Simulation summary

With r²SCAN-D4//ωB97X-D3(BJ), we obtain for the gas-phase dissociative electron attachment e⁻ + Ga(vinyl) → Ga + C2H3⁻ (remark: not checked against measurements) a 0 K thermochemical limit for the reaction of 2.39 eV.

With r²SCAN-D4//ωB97X-D3(BJ), we obtain for the gas-phase electron-impact dissociative ionization RuCl2Br + e⁻ → Cl⁺ + RuClBr + 2e⁻ (remark: not checked against measurements) a 0 K thermochemical limit for the reaction of 15.90 eV.

With B2GP-PLYP-D3(BJ)//ωB97X-D3(BJ), we obtain for the gas-phase dissociative electron attachment e⁻ + SnPhCl3 → SnPhCl2⁻ + Cl (remark: not checked against measurements) a 0 K thermochemical limit for the reaction of 0.38 eV.

With PBE0-D3(BJ)//ωB97X-D3(BJ), we obtain for the gas-phase dissociative electron attachment e⁻ + InH3(OMe2) → InH2(OMe2)⁻ (as loosely held pieces) + H (remark: not checked against measurements) a 0 K thermochemical limit for the reaction of 1.90 eV.

With B2GP-PLYP-D3(BJ)//ωB97X-D3(BJ), we obtain for the gas-phase dissociative ionization e⁻ + AsH(vinyl) → AsH⁺ + C2H3 + 2 e⁻ (remark: not checked against measurements) a 0 K thermochemical limit for the reaction of 12.47 eV.

With B2GP-PLYP-D3(BJ)//ωB97X-D3(BJ), we obtain for AlHCl⁻ formation by electron attachment to gas-phase AlHFCl with loss of a neutral fluorine atom (remark: not checked against measurements) a 0 K thermochemical limit for the reaction of 5.21 eV.

Calculations on the gas-phase dissociative ionization e⁻ + SH(OEt) → SH⁺ + OEt + 2 e⁻ with ωB97M-V//ωB97X-D3(BJ) (remark: not checked against measurements; a structure keeps a stray imaginary mode) yield a 0 K thermochemical limit for the reaction of 12.92 eV.

Calculations on the gas-phase dissociative ionization e⁻ + Si(CH2SiMe3)Cl3 → SiCl3⁺ + CH2SiMe3 + 2 e⁻ with ωB97M-V//ωB97X-D3(BJ) (remark: not checked against measurements) yield a 0 K thermochemical limit for the reaction of 11.90 eV.

With r²SCAN-D4//ωB97X-D3(BJ), we obtain for the gas-phase dissociative ionization e⁻ + NHMe → CH3⁺ + NH + 2 e⁻ (parent molecule: methylaminyl radical) (remark: not checked against measurements) a 0 K thermochemical limit for the reaction of 13.37 eV.

With r²SCAN-D4//ωB97X-D3(BJ), we obtain for the gas-phase electron-impact dissociative ionization GaFI + e⁻ → I⁺ + GaF + 2e⁻ (remark: not checked against measurements) a 0 K thermochemical limit for the reaction of 11.37 eV.

Calculations on the gas-phase dissociative ionization e⁻ + VO(OMe)3 → V(OMe)3⁺ + O + 2 e⁻ with ωB97M-V//ωB97X-D3(BJ) (remark: not checked against measurements) yield a 0 K thermochemical limit for the reaction of 12.55 eV.

Calculations on the dissociative attachment process e + Ir(O)H2 → O⁻ + IrH2 in the gas phase with PBE0-D3(BJ)//ωB97X-D3(BJ) (remark: not checked against measurements) yield a 0 K thermochemical limit for the reaction of 3.11 eV.

Calculations on the gas-phase dissociative ionization e⁻ + SiHEt2 → SiHEt + C2H5⁺ + 2 e⁻ with CCSD(T)//ωB97X-D3(BJ) (remark: not checked against measurements) yield a 0 K thermochemical limit for the reaction of 10.66 eV.

With PBE0-D3(BJ)//ωB97X-D3(BJ), we obtain for dissociative electron ionisation of an isolated W(CO)(N2) molecule into W(N2)⁺, neutral CO and 2 outgoing electrons (remark: not checked against measurements; a ground state's spin is unsure) a 0 K thermochemical limit for the reaction of 8.72 eV.

Calculations on the gas-phase ion-pair formation e⁻ + OsO3F → OsO2F⁺ + O⁻ + e⁻ with r²SCAN-D4//ωB97X-D3(BJ) (remark: not checked against measurements) yield a 0 K thermochemical limit for the reaction of 12.98 eV.

With B2GP-PLYP-D3(BJ)//ωB97X-D3(BJ), we obtain for the dissociative attachment process e + GeH2F2 → F⁻ + GeH2F in the gas phase (remark: not checked against measurements) a 0 K thermochemical limit for the reaction of 2.18 eV.

Calculations on the gas-phase ion-pair formation e⁻ + TaCl3(OEt) → TaCl3⁻ + OEt⁺ (rearranged) + e⁻ with B2GP-PLYP-D3(BJ)//ωB97X-D3(BJ) (remark: not checked against measurements; a ground state's spin is unsure) yield a 0 K thermochemical limit for the reaction of 9.72 eV.

Calculations on the gas-phase ion-pair formation e⁻ + MoO2(OMe) → MoO(OMe)⁺ + O⁻ + e⁻ with r²SCAN-D4//ωB97X-D3(BJ) (remark: not checked against measurements) yield a 0 K thermochemical limit for the reaction of 12.80 eV.

With PBE0-D3(BJ)//ωB97X-D3(BJ), we obtain for dissociative ionization of gas-phase OsOF2 by electron impact to give OsF2⁺ + O + 2e⁻ (remark: not checked against measurements) a 0 K thermochemical limit for the reaction of 15.23 eV.

With ωB97M-V//ωB97X-D3(BJ), we obtain for the gas-phase dissociative ionization e⁻ + SiH2ClI → SiH2Cl⁺ + I + 2 e⁻ (remark: not checked against measurements) a 0 K thermochemical limit for the reaction of 10.89 eV.

Calculations on the gas-phase dissociative electron attachment e⁻ + Si(O)Me → SiMe⁻ + O with PBE0-D3(BJ)//ωB97X-D3(BJ) (remark: not checked against measurements) yield a 0 K thermochemical limit for the reaction of 5.10 eV.

With r²SCAN-D4//ωB97X-D3(BJ), we obtain for the gas-phase electron-impact dissociative ionization WSF + e⁻ → S⁺ + WF + 2e⁻ (remark: not checked against measurements) a 0 K thermochemical limit for the reaction of 16.16 eV.

With B2GP-PLYP-D3(BJ)//ωB97X-D3(BJ), we obtain for the gas-phase ion-pair formation e⁻ + HfCl3(dmp) → HfCl2(dmp)⁺ + Cl⁻ + e⁻ (dmp: 3-dimethylaminopropyl) (remark: not checked against measurements) a 0 K thermochemical limit for the reaction of 7.02 eV.

With B2GP-PLYP-D3(BJ)//ωB97X-D3(BJ), we obtain for the gas-phase dissociative ionization e⁻ + phenol → Ph⁺ + OH + 2 e⁻ (remark: this method's mean absolute error is over its lab check's limit) a 0 K thermochemical limit for the reaction of 12.87 eV.